Calculations on MgSc$_4$PtCu$_2$ [R$\bar{3}$m] with HISS yield an electronic density of states near the Fermi level (within about 0.2 eV) of 0.503 states/eV per atom.